Relaxed structures from a DFT study of an adlayer of cod on Ir(100)

They can include metastable forms and reference structures, such as a clean host or a free molecule. Learned potentials proposed many of the starting structures, and made any amorphous part.

A slab (C72H108Ir125), relaxed in rev-vdW-DF2 with the first 75 atoms held:
305
Lattice="13.643 0 0 0 13.643 0 0 0 27.5" pbc="T T F"
Ir 0 0 6
Ir 2.729 0 6
Ir 5.457 0 6
Ir 8.186 0 6
Ir 10.914 0 6
Ir 0 2.729 6
Ir 2.729 2.729 6
Ir 5.457 2.729 6
Ir 8.186 2.729 6
Ir 10.914 2.729 6
Ir 0 5.457 6
Ir 2.729 5.457 6
Ir 5.457 5.457 6
Ir 8.186 5.457 6
Ir 10.914 5.457 6
Ir 0 8.186 6
Ir 2.729 8.186 6
Ir 5.457 8.186 6
Ir 8.186 8.186 6
Ir 10.914 8.186 6
Ir 0 10.914 6
Ir 2.729 10.914 6
Ir 5.457 10.914 6
Ir 8.186 10.914 6
Ir 10.914 10.914 6
Ir 1.364 1.364 7.929
Ir 4.093 1.364 7.929
Ir 6.822 1.364 7.929
Ir 9.55 1.364 7.929
Ir 12.279 1.364 7.929
Ir 1.364 4.093 7.929
Ir 4.093 4.093 7.929
Ir 6.822 4.093 7.929
Ir 9.55 4.093 7.929
Ir 12.279 4.093 7.929
Ir 1.364 6.822 7.929
Ir 4.093 6.822 7.929
Ir 6.822 6.822 7.929
Ir 9.55 6.822 7.929
Ir 12.279 6.822 7.929
Ir 1.364 9.55 7.929
Ir 4.093 9.55 7.929
Ir 6.822 9.55 7.929
Ir 9.55 9.55 7.929
Ir 12.279 9.55 7.929
Ir 1.364 12.279 7.929
Ir 4.093 12.279 7.929
Ir 6.822 12.279 7.929
Ir 9.55 12.279 7.929
Ir 12.279 12.279 7.929
Ir 0 0 9.859
Ir 2.729 0 9.859
Ir 5.457 0 9.859
Ir 8.186 0 9.859
Ir 10.914 0 9.859
Ir 0 2.729 9.859
Ir 2.729 2.729 9.859
Ir 5.457 2.729 9.859
Ir 8.186 2.729 9.859
Ir 10.914 2.729 9.859
Ir 0 5.457 9.859
Ir 2.729 5.457 9.859
Ir 5.457 5.457 9.859
Ir 8.186 5.457 9.859
Ir 10.914 5.457 9.859
Ir 0 8.186 9.859
Ir 2.729 8.186 9.859
Ir 5.457 8.186 9.859
Ir 8.186 8.186 9.859
Ir 10.914 8.186 9.859
Ir 0 10.914 9.859
Ir 2.729 10.914 9.859
Ir 5.457 10.914 9.859
Ir 8.186 10.914 9.859
Ir 10.914 10.914 9.859
Ir 12.278 1.349 11.836
Ir 1.374 1.37 11.804
Ir 4.077 1.36 11.799
Ir 9.547 1.352 11.836
Ir 1.371 4.081 11.79
Ir 4.09 4.107 11.814
Ir 6.83 4.086 11.796
Ir 9.538 4.082 11.779
Ir 12.299 4.112 11.775
Ir 4.112 6.81 11.799
Ir 6.85 6.816 11.796
Ir 12.269 6.831 11.788
Ir 1.329 6.854 11.788
Ir 1.376 9.535 11.775
Ir 4.076 9.532 11.78
Ir 9.533 9.517 11.801
Ir 12.291 9.536 11.79
Ir 6.835 9.569 11.781
Ir 1.382 12.313 11.786
Ir 4.074 12.317 11.778
Ir 6.793 12.306 11.807
Ir 9.51 12.303 11.809
Ir 12.3 12.308 11.794
Ir 6.793 1.361 11.853
Ir 9.49 6.791 11.903
Ir 0.025 10.941 13.55
Ir 2.699 2.663 13.605
Ir 8.188 2.822 13.608
Ir 10.927 2.759 13.63
Ir 5.548 5.489 13.592
Ir 13.637 5.493 13.558
Ir 2.744 8.219 13.598
Ir 5.484 8.214 13.621
Ir 10.911 8.182 13.599
Ir 2.723 10.905 13.588
Ir 10.925 10.89 13.572
Ir 8.204 10.956 13.609
Ir 0.089 0.017 13.654
Ir 13.618 2.784 13.702
Ir 2.77 5.393 13.705
Ir 10.848 5.466 13.677
Ir 5.419 10.88 13.698
Ir 5.309 13.624 13.675
Ir 10.975 13.591 13.711
Ir 5.492 2.725 13.792
Ir 8.142 8.271 13.769
Ir 8.267 13.548 13.827
Ir 0.004 8.197 13.893
Ir 8.285 5.802 14.483
Ir 2.559 13.175 14.608
H 5.133 12.215 14.799
H 11.61 5.161 15.218
C 5.85 9.558 15.237
H 8.034 2.016 15.32
C 11.409 3.922 15.341
H 3.679 3.865 15.402
H 2.314 7.593 15.409
H 7.779 10.583 15.419
H 6.175 0.579 15.517
H 0.698 5.851 15.463
C 2.727 6.548 15.492
C 8.31 0.942 15.628
C 12.818 3.516 15.634
H 6.02 4.516 15.649
C 1.746 5.511 15.605
C 7.28 9.546 15.594
C 11.097 11.034 15.611
C 7.169 0.109 15.712
C 4.39 3.091 15.697
H 13.636 10.288 15.661
C 11.038 12.506 15.671
C 0.249 9.225 15.844
H 12.107 10.685 15.803
C 5.732 3.487 15.887
H 4.724 6.943 15.859
H 11.815 8.581 15.853
H 3.927 9.007 15.938
H 10.028 12.799 15.944
H 13.038 13.05 15.934
H 9.499 3.263 15.955
H 13.425 4.354 15.966
C 12.857 8.257 15.953
H 9.918 9.351 16.021
H 3.037 1.518 16.082
H 10.252 1.379 16.214
H 13.617 1.675 16.201
H 4.254 5.356 16.24
H 8.3 7.48 16.239
H 2.277 9.624 16.197
H 3.126 11.2 16.229
H 9.876 4.859 16.292
H 0.839 12.026 16.273
H 11.913 1.833 16.373
H 1.562 3.516 16.357
C 10.301 3.876 16.382
C 3.923 6.386 16.35
C 8.777 6.535 16.423
C 4.921 9.181 16.361
C 10.162 10.299 16.527
H 6.468 11.945 16.504
C 1.633 12.717 16.549
H 4.665 1.225 16.582
C 3.9 2.005 16.576
C 12.849 2.353 16.587
H 12.535 6.244 16.579
H 9.227 10.862 16.602
C 2.948 12.214 16.575
C 12.145 12.98 16.581
C 9.316 1.127 16.73
H 7.6 2.967 16.658
C 1.916 4.5 16.706
C 7.813 5.52 16.661
H 5.285 8.217 16.697
C 1.451 9.139 16.734
C 7.152 12.747 16.814
H 11.946 0.344 16.921
H 6.393 1.745 16.877
C 6.563 2.812 16.948
H 2.974 4.377 16.921
H 6.158 6.782 16.905
H 0.5 6.867 16.917
C 13.089 7.132 16.921
H 1.755 8.108 16.924
H 8.135 12.277 16.877
H 8.214 4.572 17.002
H 10.491 7.64 16.956
H 8.637 8.814 17.07
C 7.615 9.159 17.055
H 1.779 1.088 17.206
H 8.962 2.037 17.214
H 4.868 12.719 17.199
H 0.22 0.412 17.282
C 9.96 6.763 17.341
H 7.006 8.282 17.261
H 5.821 5.145 17.387
C 6.581 5.921 17.42
H 10.695 5.959 17.369
H 5.393 10.961 17.442
C 1.248 0.187 17.502
H 12.724 11.083 17.461
H 3.628 0.2 17.603
C 4.81 10.057 17.62
C 3.864 12.795 17.598
H 3.776 10.374 17.704
H 9.694 12.813 17.709
H 11.714 9.575 17.826
C 12.512 12.101 17.806
C 9.659 0.232 17.937
C 10.432 3.523 17.871
H 0.16 4.879 17.872
C 3.865 6.678 17.87
C 10.691 9.959 17.941
C 3.478 2.355 18.027
H 2.401 2.536 18.023
H 10.612 2.453 17.982
C 1.243 4.828 18.03
H 1.166 10.882 17.958
H 5.914 0.387 18.09
C 13.07 2.432 18.128
H 4.508 7.532 18.094
C 1.347 9.813 18.094
H 7.324 11.084 18.121
H 10.694 0.481 18.187
H 13.457 12.463 18.195
C 6.694 13.263 18.216
H 0.496 2.32 18.319
H 9.431 3.704 18.301
H 4.361 5.816 18.329
H 10.098 9.125 18.305
C 7.519 10.043 18.349
C 12.669 7.361 18.372
H 11.625 7.634 18.354
H 12.622 1.503 18.534
C 6.554 3.159 18.457
H 2.366 9.786 18.512
H 3.586 1.432 18.616
H 7.356 3.885 18.641
H 1.377 3.951 18.681
C 2.65 6.843 18.717
H 6.162 12.432 18.689
C 11.415 4.154 18.79
C 9.521 7.064 18.823
H 8.729 7.821 18.792
H 8.497 10.042 18.833
C 4.069 3.378 18.937
C 1.624 6.006 18.85
C 6.752 6.327 18.92
H 12.671 6.375 18.862
H 6.987 7.395 18.947
H 6.929 2.256 18.971
C 12.588 3.561 18.979
C 5.215 9.502 18.951
C 10.718 10.992 19.025
C 11.587 12 18.966
C 1.326 0.107 19.083
C 3.903 12.394 19.123
C 8.882 0.424 19.195
C 5.352 3.637 19.18
C 0.482 9.341 19.208
C 7.594 0.121 19.293
H 10.359 7.54 19.347
C 13.254 8.341 19.327
C 6.495 9.557 19.328
H 4.716 11.691 19.312
H 2.125 0.784 19.422
H 11.127 4.989 19.416
H 5.767 6.257 19.393
H 2.702 7.66 19.445
H 0.399 0.556 19.461
H 3.341 3.838 19.616
H 4.443 9.131 19.634
H 4.21 13.322 19.649
C 9.039 5.981 19.735
H 0.938 6.205 19.678
H 13.248 3.899 19.783
C 7.751 5.646 19.791
C 2.703 11.859 19.837
C 1.518 12.462 19.809
H 11.647 12.743 19.77
H 10.049 10.886 19.884
H 5.554 4.269 20.048
H 9.413 0.805 20.073
H 0.633 9.932 20.117
H 7.08 0.262 20.253
H 12.785 8.246 20.317
H 6.813 9.229 20.322
H 2.84 10.944 20.422
H 0.669 12.048 20.36
H 7.415 4.933 20.549
H 9.732 5.547 20.458

A slab (C72H108Ir125, net moment 0.7 μB), relaxed in rev-vdW-DF2 with the first 75 atoms held:
305
Lattice="13.643 0 0 0 13.643 0 0 0 27.5" pbc="T T F"
Ir 0 0 6
Ir 2.729 0 6
Ir 5.457 0 6
Ir 8.186 0 6
Ir 10.914 0 6
Ir 0 2.729 6
Ir 2.729 2.729 6
Ir 5.457 2.729 6
Ir 8.186 2.729 6
Ir 10.914 2.729 6
Ir 0 5.457 6
Ir 2.729 5.457 6
Ir 5.457 5.457 6
Ir 8.186 5.457 6
Ir 10.914 5.457 6
Ir 0 8.186 6
Ir 2.729 8.186 6
Ir 5.457 8.186 6
Ir 8.186 8.186 6
Ir 10.914 8.186 6
Ir 0 10.914 6
Ir 2.729 10.914 6
Ir 5.457 10.914 6
Ir 8.186 10.914 6
Ir 10.914 10.914 6
Ir 1.364 1.364 7.929
Ir 4.093 1.364 7.929
Ir 6.822 1.364 7.929
Ir 9.55 1.364 7.929
Ir 12.279 1.364 7.929
Ir 1.364 4.093 7.929
Ir 4.093 4.093 7.929
Ir 6.822 4.093 7.929
Ir 9.55 4.093 7.929
Ir 12.279 4.093 7.929
Ir 1.364 6.822 7.929
Ir 4.093 6.822 7.929
Ir 6.822 6.822 7.929
Ir 9.55 6.822 7.929
Ir 12.279 6.822 7.929
Ir 1.364 9.55 7.929
Ir 4.093 9.55 7.929
Ir 6.822 9.55 7.929
Ir 9.55 9.55 7.929
Ir 12.279 9.55 7.929
Ir 1.364 12.279 7.929
Ir 4.093 12.279 7.929
Ir 6.822 12.279 7.929
Ir 9.55 12.279 7.929
Ir 12.279 12.279 7.929
Ir 0 0 9.859
Ir 2.729 0 9.859
Ir 5.457 0 9.859
Ir 8.186 0 9.859
Ir 10.914 0 9.859
Ir 0 2.729 9.859
Ir 2.729 2.729 9.859
Ir 5.457 2.729 9.859
Ir 8.186 2.729 9.859
Ir 10.914 2.729 9.859
Ir 0 5.457 9.859
Ir 2.729 5.457 9.859
Ir 5.457 5.457 9.859
Ir 8.186 5.457 9.859
Ir 10.914 5.457 9.859
Ir 0 8.186 9.859
Ir 2.729 8.186 9.859
Ir 5.457 8.186 9.859
Ir 8.186 8.186 9.859
Ir 10.914 8.186 9.859
Ir 0 10.914 9.859
Ir 2.729 10.914 9.859
Ir 5.457 10.914 9.859
Ir 8.186 10.914 9.859
Ir 10.914 10.914 9.859
Ir 1.373 1.331 11.839
Ir 12.283 1.336 11.823
Ir 4.094 1.374 11.787
Ir 6.842 1.407 11.798
Ir 9.544 1.382 11.794
Ir 1.346 4.094 11.828
Ir 4.112 4.108 11.795
Ir 6.836 4.117 11.824
Ir 9.541 4.094 11.81
Ir 12.297 4.08 11.798
Ir 1.368 6.798 11.829
Ir 4.136 6.794 11.808
Ir 9.55 6.821 11.79
Ir 12.316 6.84 11.793
Ir 1.353 9.54 11.811
Ir 4.09 9.538 11.776
Ir 6.832 9.528 11.784
Ir 9.549 9.552 11.798
Ir 12.273 9.573 11.82
Ir 1.348 12.301 11.843
Ir 4.056 12.273 11.799
Ir 6.821 12.281 11.764
Ir 9.549 12.284 11.793
Ir 6.834 6.814 11.852
Ir 12.303 12.257 11.887
Ir 5.5 0.036 13.584
Ir 8.18 0.02 13.576
Ir 2.752 2.731 13.592
Ir 5.452 2.743 13.585
Ir 10.935 2.704 13.591
Ir 2.747 5.427 13.611
Ir 8.207 5.48 13.633
Ir 10.931 5.479 13.569
Ir 5.447 8.215 13.636
Ir 10.936 8.177 13.586
Ir 2.735 10.932 13.612
Ir 5.476 10.947 13.559
Ir 8.153 10.929 13.568
Ir 10.839 0.007 13.696
Ir -0.001 2.689 13.652
Ir 13.606 5.443 13.738
Ir 2.787 8.141 13.657
Ir 13.614 8.133 13.655
Ir 10.834 10.927 13.712
Ir 0.004 0.005 13.759
Ir 2.852 0.001 13.781
Ir 8.237 8.185 13.774
Ir 8.166 2.765 13.889
Ir 13.528 10.918 13.907
Ir 5.465 5.504 14.019
H 2.24 9.95 15.061
H 0.9 8.445 15.22
C 1.268 10.516 15.466
H 5.704 10.52 15.462
C 4.841 8.553 15.62
C 0.337 9.417 15.582
H 3.93 10.434 15.56
C 5.417 0.234 15.655
C 0.08 2.132 15.692
H 10.891 2.974 15.669
C 8.874 3.761 15.724
C 3.457 8.029 15.713
H 9.492 9.474 15.733
C 10.164 11.601 15.725
C 10.622 12.996 15.713
C 0.296 0.67 15.824
H 2.119 2.504 15.84
H 6.21 3.706 15.791
H 1.983 5.556 15.814
H 3.448 6.941 15.756
C 8.588 7.583 15.818
C 8.521 9.005 15.771
H 9.069 11.529 15.843
H 4.069 12.277 15.815
H 11.702 12.95 15.803
C 4.033 13.363 15.803
H 7.477 13.446 15.779
H 1.374 0.493 15.88
H 5.464 1.31 15.874
C 5.335 4.339 15.858
H 10.822 4.715 15.927
C 13.471 5.817 15.872
H 12.95 6.791 15.874
H 6.456 12.076 15.948
H 8.331 4.687 15.97
H 10.693 7.081 15.959
C 4.842 10.011 16.001
H 8.779 1.701 16.093
H 12.727 2.385 16.085
C 8.156 2.575 16.082
H 3.984 2.711 16.089
H 1.171 3.915 16.139
H 7.643 7.124 16.056
C 10.301 3.781 16.194
H 5.553 7.95 16.186
H 1.383 12.429 16.24
C 5.54 5.685 16.284
H 1.447 7.115 16.31
H 7.361 10.7 16.303
H 11.995 11.063 16.3
C 6.55 13.103 16.302
C 1.206 2.856 16.362
H 3.266 4.29 16.355
H 10.359 1.242 16.528
C 4.164 3.694 16.544
C 1.234 6.071 16.464
H 4.568 6.132 16.499
H 10.889 9.764 16.509
C 9.763 7.001 16.562
H 12.286 8.681 16.582
C 1.666 11.438 16.587
H 2.755 11.466 16.577
H 8.945 0.193 16.7
H 9.589 5.937 16.747
H 6.631 9.127 16.68
C 7.552 9.689 16.671
C 11.005 10.827 16.706
C 10.03 0.233 16.79
H 3.111 1.329 16.782
C 12.789 4.991 16.848
H 12.197 0.577 16.922
H 12.862 3.913 16.861
C 13.208 9.202 16.871
H 13.025 12.666 16.869
C 13.168 0.101 17.008
C 3.373 0.302 17.034
H 1.768 8.467 17.025
C 2.839 8.574 16.985
H 2.983 9.642 17.094
H 6.374 1.995 17.157
H 7.52 5.788 17.236
H 12.935 10.189 17.197
C 7.243 2.643 17.284
H 2.437 13.442 17.259
H 6.881 3.662 17.355
C 6.483 6.111 17.401
C 4.947 10.551 17.444
H 6.504 7.204 17.484
H 5.818 11.194 17.465
H 4.131 11.271 17.608
H 10.018 2.373 17.722
C 10.384 3.394 17.694
H 12.3 6.764 17.738
H 10.105 8.796 17.664
H 11.053 5.576 17.806
H 7.853 12.509 17.842
C 6.941 13.123 17.805
H 1.729 1.528 17.948
C 1.383 2.555 17.87
H 1.153 4.537 17.859
H 2.628 5.436 17.903
C 1.539 5.541 17.892
C 12.127 5.713 17.946
H 3.852 6.895 17.929
C 9.963 7.745 17.905
H 7.293 0.479 18.037
H 11.438 3.32 17.992
H 0.396 7.522 18.007
H 5.002 1.146 18.123
C 4.373 3.482 18.084
C 8.019 9.835 18.127
H 9.035 10.22 18.081
C 1.246 11.384 18.069
H 0.175 11.579 18.135
H 2.19 3.175 18.242
C 3.426 7.867 18.205
C 0.009 8.523 18.186
C 10.394 0.055 18.299
C 4.183 0.455 18.35
H 3.804 2.599 18.334
H 5.409 3.211 18.268
C 11.156 10.98 18.29
H 10.884 7.434 18.393
H 11.438 13.416 18.358
C 13.549 0.31 18.517
H 12.025 11.636 18.45
H 1.725 12.279 18.477
H 11.479 9.994 18.646
H 7.437 10.635 18.587
H 0.979 0.177 18.687
H 8.514 1.517 18.722
C 7.83 2.373 18.712
H 12.703 8.334 18.726
C 5.038 9.727 18.688
H 10.351 1.047 18.767
C 0.233 2.697 18.802
C 9.62 4.094 18.779
H 6.671 4.629 18.945
C 6.208 5.616 18.861
H 2.605 7.627 18.883
C 8.874 7.655 18.911
H 3.505 0.99 19.04
C 4.408 8.607 19.019
C 7.975 8.634 19.017
C 6.082 12.674 18.956
C 13.16 1.618 19.117
C 4.027 4.495 19.125
C 1.541 10.33 19.087
H 13.082 13.144 19.097
C 0.904 9.168 19.187
C 10.095 11.47 19.232
C 9.693 12.742 19.203
C 4.808 13.015 19.158
H 0.068 3.647 19.295
C 8.522 3.556 19.315
H 10.029 4.979 19.26
C 1.198 5.976 19.302
H 6.981 2.082 19.355
C 4.858 5.477 19.479
C 12.354 5.511 19.455
H 6.82 6.275 19.491
H 5.666 10.172 19.459
H 8.84 6.785 19.573
H 3.104 4.346 19.694
H 6.566 12 19.67
H 12.342 1.66 19.842
H 12.064 4.496 19.78
H 7.184 8.574 19.768
H 2.069 6.247 19.904
H 2.233 10.612 19.887
H 8.944 13.111 19.911
C 0.056 5.866 19.988
H 11.617 6.17 19.959
H 4.599 8.205 20.021
H 9.695 10.77 19.969
H 4.253 12.593 20.003
H 1.076 8.554 20.076
H 8.096 3.999 20.219
H 4.597 6.131 20.315
H 0.09 6.079 21.063
